beta-Si3N4 in #176, Ag incorporated on the Si sublattice; DFT-HSE06; distance from the Ag atom to its nearest neighbour, N (charge +1): 1.93 Å; displacement of the Ag atom from the lattice site (charge +1): 0.45 Å; distance from the Ag atom to its nearest neighbour, N (charge 0): 1.96 Å; displacement of the Ag atom from the lattice site (charge 0): 0.14 Å; distance from the Ag atom to its nearest neighbour, N (charge -1): 2.01 Å; displacement of the Ag atom from the lattice site (charge -1): 0.17 Å
monoclinic InAl7N8 in #8, Ag incorporated on the In sublattice, an ordered alloy; DFT-r2SCAN; distance from the Ag atom to its nearest neighbour, N (charge -2): 2.20 Å; displacement of the Ag atom from the lattice site (charge -2): 0.14 Å
wurtzite AlN in P63mc, Ag on Al's site; DD-RSH-CAM; distance from the Ag atom to its nearest neighbour, N (charge -1): 2.15 Å; displacement of the Ag atom from the lattice site (charge -1): 0.01 Å; distance from the Ag atom to its nearest neighbour, N (charge -2): 2.24 Å; displacement of the Ag atom from the lattice site (charge -2): 0.11 Å